Calculated properties

[r2SCAN] CaY2Ga2 (space group P4/mbm, #127): μ_0M_s = 0.078 T, P(E_F) = 6 %